Simulation summary

crystal; space group; functional; volume [Å³/atom]
HfRhIrSn; F-43m; HSE06; 16.9
Ta₂Pd₅RuSi₄; I4/mmm; PBEsol; 14.1